crystal & space group & method & result \\
\hline
Ca$_6$AgIn$_2$ & P$\bar{3}$m1, No. 164 & r²SCAN & states at the Fermi level per eV per atom of its element (Ca 3d) 0.15; states at the Fermi level per eV per atom of its element (Ag 4d) 0.007; states at the Fermi level per eV per atom of its element (In 5s) 0.004; states at the Fermi level per eV per atom of its element (In 5p) 0.085 \\
CaLaSi$_4$ & I$\bar{4}$m2, No. 119 & r²SCAN & width of hyperbolic range 0.00 eV; mean interband ε2 from 800 to 2500 nm 30 \\
Rb$_4$RaCl$_6$ & Cmcm, No. 63 & r²SCAN+rVV10 & energy of formation -2.43 eV/atom \\
Ca$_2$Ni$_4$AsP$_3$ & P$\bar{4}$m2, No. 115 & r²SCAN & unscreened plasma energy of free electrons 4.01 eV; least unscreened plasma energy over polarisations 3.42 eV; lowest plasmon 17.89 eV; plasmonic quality −ε1/ε2 at 633 nm 0.49; sunlight absorbed by an opaque piece 42 %; daylight through a 10 nm film 47 % \\
Hf4ZnGa11 & P4mm & r²SCAN & reflectance (450 nm) 61 %; reflectance (550 nm) 61 %; reflectance (633 nm) 60 %; reflectance (650 nm) 59 % \\
Zr$_5$ZnBi$_3$ & P6$_3$/mcm, No. 193 & r²SCAN & interband ε2 (3 eV) 14; interband ε2 (5 eV) 14 \\
Tl2Ra2Cu2HgO8 & I4mm & r²SCAN+U & sizes of spin moments (with spin-orbit coupling, Cu) 0.59 μB \\
MoFe$_2$Ni & I$\bar{4}$m2, No. 119 & r²SCAN & field gradient Vzz (Mo) 2.00 ×10²¹ V/m²; field gradient's asymmetry (Mo) 0.00; quadrupole coupling size (Mo) 1.07 MHz; highest NQR line (Mo) 0.320 MHz; field gradient Vzz (Ni) -1.85 ×10²¹ V/m²; field gradient's asymmetry (Ni) 0.00 \\